First-principles data

Sr2NiH5(100) surface (I4mm), 10.3 Å thick layer by DFT-LDA → N(E) within ~0.2 eV of EF 0.360 states/eV per atom
Ga6NP3As2 (Pm), Hg_Ga center (site 5 of 6), 1 out of 12 by SevenNet-0 (machine-learned potential) → substitution energy 0.8 eV
Pt3TeS3Se2 (P3m1) by r2SCAN+rVV10+SOC → N(E) within ~0.4 eV of EF 0.193 states/eV per atom
Sr2CaPt4Ga3 (P-4m2), neutral V_Pt center (site 1 of 3), supercell size: 30 atoms by HSE → N(E) within ~0.4 eV of EF 0.396 states/eV per atom
HgZn4S4Se (Cm) by r²SCAN → lattice parameter a 6.769 angstrom, unit-cell edge length b 3.908 angstrom, c lattice constant 16.31 angstrom
BaPt4In6(100) surface (I-42m), 10.6 Å thick layer by HSE → WF 4.2 eV
Co2Ni (I4/mmm), (110) surface, 6.9 Å film by r²SCAN → WF 4.5 eV
CaPtSn (P-62m) by SG4 → N(E) within ~0.2 eV of EF 0.446 states/eV per atom
TaPt2Pd(001) surface (Pmmn), 14.5 Å thick layer by r²SCAN → γ_surf 1.9 J m-2
SrLa3Zn2 (P4/mmm), Mg_Zn center, 1 out of 8 by r²SCAN → N(E) within ~0.4 eV of EF 1.086 states/eV per atom
La2Pd4Zn3In (P-4m2), neutral La_i center, supercell size: 30 atoms by GGA-PBEsol → N(E) within ~0.4 eV of EF 0.568 states/eV per atom
Hf5AlSn2 (C2/c), neutral Al vacancy, 32-atom cell by r²SCAN → average displacement of first-nearest-neighbor atoms away from the defect site -0.032 angstrom, maximum change in position of a host atom 0.072 angstrom